DFT results

| crystal | space group | system | theory | remark | result |
|---|---|---|---|---|---|
| LiNbO3 | R3c | LiNbO3-type structure, in tension along [10-11], other stresses relaxed | DFT-r2SCAN | past the first instability in r2SCAN | distance between the Li-O neighbours that the load stretches most (at 9.4% tensile strain) 2.507 Å |
| LiTaO3 | R3c | LiNbO3-type structure, in tension along [10-11], other stresses relaxed | DFT-r2SCAN | - | distance between the Li-O neighbours that the load stretches most (at 0% tensile strain) 2.034 Å; distance between the Li-O neighbours that the load stretches most (at 1% tensile strain) 2.052 Å; distance between the Li-O neighbours that the load stretches most (at 2.5% tensile strain) 2.087 Å; distance between the Li-O neighbours that the load stretches most (at 5% tensile strain) 2.164 Å; distance between the Li-O neighbours that the load stretches most (at 7.5% tensile strain) 2.328 Å; distance between the Li-O neighbours that the load stretches most (at 8.8% tensile strain) 2.500 Å |